DFT results

Q: What does DFT-r2SCAN give for Tl<sub>2</sub>HfO<sub>3</sub> [P2<sub>1</sub>/m]?
A: The density is 8.92 g/cm³, the energy above competing phases is 45 meV/atom and the cohesive energy is 5.36 eV/atom.

Q: What does r²SCAN+rVV10 give for MoIn<sub>31</sub>P<sub>32</sub> [P-43m]?
A: The density is 4.76 g/cm³, the energy above competing phases is 44 meV/atom and the cohesive energy is 3.47 eV/atom.

Task: estimate the r²SCAN+rVV10 result for NaAlTe<sub>2</sub> [I4/mcm].
Answer: density 4.41 g/cm³, energy above competing phases -4 meV/atom and cohesive energy 3.27 eV/atom

Task: estimate the DFT-r2SCAN result for Mn2Fe3Co6Ge [Immm].
Answer: density 8.45 g/cm³, energy above competing phases 17 meV/atom, cohesive energy 4.62 eV/atom and states at Fermi level 0.19 per eV per atom

Task: estimate the DFT-r2SCAN result for La<sub>3</sub>BeAlS<sub>7</sub> [P6<sub>3</sub>].
Answer: density 4.04 g/cm³, energy above competing phases -1 meV/atom and cohesive energy 5.39 eV/atom

Task: estimate the DFT-r2SCAN result for SrAu<sub>4</sub>Cd<sub>2</sub> [I4/mmm].
Answer: density 12.39 g/cm³, energy above competing phases -47 meV/atom, cohesive energy 3.03 eV/atom and states at Fermi level 0.23 per eV per atom

Q: What does r²SCAN+rVV10 give for Rb<sub>4</sub>SnO<sub>3</sub> [Pbca]?
A: The density is 4.44 g/cm³, the energy above competing phases is -24 meV/atom and the cohesive energy is 3.39 eV/atom.

Q: What does DFT-HSE06 give for MnFe<sub>8</sub>Ga<sub>7</sub>Te<sub>8</sub>O<sub>48</sub> [C2]?
A: The density is 6.08 g/cm³ and the energy above competing phases is 76 meV/atom.

Q: What does r²SCAN+U give for LuCo<sub>8</sub>O<sub>4</sub>(PO<sub>4</sub>)<sub>3</sub>F<sub>4</sub> [P1]?
A: The density is 4.82 g/cm³.

Q: What does DFT-r2SCAN give for 27R-SiC [R3m]?
A: The density is 3.22 g/cm³, the energy above competing phases is -299 meV/atom and the cohesive energy is 6.44 eV/atom.
In experiments on SiC (R3m), the density is 3.21 g/cm³ (27R). In experiments on SiC (zinc blende, F-43m), the cohesive energy is 1185 kJ/mol.

Q: What does DFT-r2SCAN give for defect zinc-blende C<sub>3</sub>P<sub>4</sub> (non-spin-polarized)?
A: The density is 3.60 g/cm³, the cohesive energy is 4.71 eV/atom and the states at Fermi level is 0.086 per eV per atom.

Q: What does DFT-r2SCAN give for LiCdGe [P2<sub>1</sub>/c]?
A: The density is 5.14 g/cm³, the energy above competing phases is 63 meV/atom, the cohesive energy is 2.34 eV/atom and the states at Fermi level is 0.01 per eV per atom.

Q: What does DFT-r2SCAN give for CaPd<sub>2</sub>In [P6<sub>3</sub>/mmc]?
A: The density is 7.40 g/cm³, the energy above competing phases is 9 meV/atom, the cohesive energy is 3.89 eV/atom and the states at Fermi level is 0.41 per eV per atom.

Task: estimate the DFT-r2SCAN result for FeZn6 [Fm-3m].
Answer: density 7.33 g/cm³, energy above competing phases 31 meV/atom, cohesive energy 1.91 eV/atom and states at Fermi level 0.24 per eV per atom

Task: estimate the r²SCAN+rVV10 result for Zr<sub>3</sub>Ge<sub>2</sub> [P4/mbm].
Answer: density 7.20 g/cm³, cohesive energy 6.13 eV/atom and states at Fermi level 0.756 per eV per atom

Task: estimate the DFT-r2SCAN result for KOCN [Ima2].
Answer: density 2.11 g/cm³, energy above competing phases 53 meV/atom and cohesive energy 5.11 eV/atom

Q: What does r²SCAN+rVV10 give for InBi [F-43m]?
A: The density is 7.10 g/cm³, the energy above competing phases is -39 meV/atom, the cohesive energy is 2.64 eV/atom and the states at Fermi level is 0.02 per eV per atom.

Q: What does DFT-r2SCAN give for Sc<sub>5</sub>Ag<sub>3</sub> [P4/mmm]?
A: The density is 5.37 g/cm³, the energy above competing phases is 25 meV/atom, the cohesive energy is 3.78 eV/atom and the states at Fermi level is 0.68 per eV per atom.

Task: estimate the DFT-r2SCAN result for Ba<sub>2</sub>Sn [Pnma].
Answer: density 4.90 g/cm³, energy above competing phases -64 meV/atom and cohesive energy 3.21 eV/atom

Q: What does r²SCAN+rVV10 give for Gd(SH)S [P2<sub>1</sub>/c]?
A: The density is 4.69 g/cm³, the energy above competing phases is 20 meV/atom and the cohesive energy is 4.74 eV/atom.

Q: What does r²SCAN+rVV10 give for Ag8Hg4Sn3MoSe16 [Cm]?
A: The density is 6.43 g/cm³, the energy above competing phases is 73 meV/atom and the cohesive energy is 2.98 eV/atom.

Task: estimate the DFT-r2SCAN result for Ti3Ga2C2 [R-3m].
Answer: density 5.48 g/cm³, energy above competing phases 62 meV/atom, cohesive energy 5.73 eV/atom and states at Fermi level 0.54 per eV per atom

Q: What does DFT-r2SCAN give for MnW23N48 [C222]?
A: The density is 5.57 g/cm³, the energy above competing phases is 214 meV/atom and the cohesive energy is 6.04 eV/atom.

Task: estimate the DFT-r2SCAN result for SrSnGeO5 [C2/c].
Answer: density 5.50 g/cm³, energy above competing phases -21 meV/atom and cohesive energy 5.19 eV/atom

Q: What does rev-vdW-DF2 give for Sn2Te3 [R-3m]?
A: The density is 6.50 g/cm³, the energy above competing phases is 33 meV/atom and the states at Fermi level is 0.50 per eV per atom.

Q: What does DFT-r2SCAN give for Sn<sub>5</sub>Te<sub>6</sub> [R-3m]?
A: The density is 6.27 g/cm³, the energy above competing phases is -1 meV/atom, the cohesive energy is 2.97 eV/atom and the states at Fermi level is 0.44 per eV per atom.

Task: estimate the r²SCAN+U result for AlVO<sub>3</sub> [R-3].
Answer: density 4.48 g/cm³ and energy above competing phases 24 meV/atom

Q: What does r²SCAN+rVV10 give for GdO(NO<sub>3</sub>) [Aem2]?
A: The density is 5.31 g/cm³, the energy above competing phases is -5 meV/atom and the cohesive energy is 5.24 eV/atom.

Task: estimate the r²SCAN+rVV10 result for Nb3Te2 [C2/m].
Answer: density 8.47 g/cm³, energy above competing phases 90 meV/atom, cohesive energy 5.40 eV/atom and states at Fermi level 0.63 per eV per atom

Task: estimate the DFT-r2SCAN result for Na2Te4O9 [P-1].
Answer: density 4.96 g/cm³, energy above competing phases -12 meV/atom and cohesive energy 3.76 eV/atom

Q: What does DFT-r2SCAN give for Ra<sub>4</sub>SrHf<sub>5</sub>O<sub>15</sub> [R-3m]?
A: The density is 9.53 g/cm³, the energy above competing phases is 11 meV/atom and the cohesive energy is 6.86 eV/atom.

Q: What does DFT-r2SCAN give for Ti<sub>27</sub>BN<sub>27</sub> [R3m] (non-spin-polarized)?
A: The density is 5.32 g/cm³, the cohesive energy is 6.57 eV/atom and the states at Fermi level is 0.411 per eV per atom.